Compound; Symmetry; Functional; Colour parameter L*; CIELAB a*; b* (CIELAB color); C*
intermetallic LaYNiPd; Amm2, orthorhombic; r2SCAN; 77; 2; 2; 3